Computed values

[PBE0-D3(BJ)] gas-phase reaction ZnH(OtBu) → ZnH(OH) + Me2C=CH2 (remark: not checked against measurements): reaction enthalpy at 298 K = 60.9 kJ/mol, reaction entropy at 298 K and 1 bar = 167 J/(mol K)
[ωB97M-V//ωB97X-D3(BJ)] gas-phase ligand-exchange reaction MoCl5 + Zn(C2H5)2 → Mo(C2H5)Cl4 + Zn(C2H5)Cl (remark: not checked against measurements): reaction enthalpy at 298 K = -111.1 kJ/mol, Gibbs energy of reaction at 100 °C and 1 bar = -106.9 kJ/mol, Gibbs energy of reaction at 200 °C and 1 bar = -106.1 kJ/mol, Gibbs energy of reaction at 300 °C and 1 bar = -105.4 kJ/mol, Gibbs energy of reaction at 400 °C and 1 bar = -104.8 kJ/mol
[r²SCAN-D4//PBE0-D3(BJ)] the gas-phase reaction Zn(NEt2)2 + H2S → Zn(NEt2)(SH) + HNEt2 (remark: not checked against measurements): reaction enthalpy at 298 K = -71.4 kJ/mol
[ωB97M(2)//PBE0-D3(BJ)] gas-phase reaction Si(NHMe)(OMe)3 → SiH(OMe)3 + HN=CH2 (remark: not checked against measurements): reaction enthalpy at 298 K = 179.9 kJ/mol